Calculated properties

Formula; Case; Functional; Remark; per-cell infrared absorption intensity for light polarized normal to the surface [km/mol]
amorphous SiO₂ with a surface OH density of 4.1 nm⁻²; "band of the rock of CH3 bonded to C (mixed with the rock of CH3 bonded to N; the higher in wavenumber of 2 such; one mode per cell) at the reacting site before the step O-H* + (O)2Hf(NEtMe)2* → (O)3Hf(NEtMe)* + HNEtMe (earlier: Hf(NEtMe)4 binds at O-H and loses NEtMe as HNEtMe, then the grafted group loses NEtMe as HNEtMe to another O-H), in-plane cell area of 1.5 nm²"; DFT (PBEsol); "not checked against measurements; one small patch, and a learned potential made the glass"; 0.5
Si(100)-(2×1), with one H on each dimer atom; "band of the skeletal bend at Si bonded to B and three Si (mixed with the torsion of BH2 bonded to B; motion of the slab's own bonds; one mode per cell) at the reacting site after the step Si-H* + B2H6 → Si-B2H5* + H2, 1.2 nm² cell"; r2SCAN+rVV10; "not checked against measurements; the product may have lower forms"; 0.1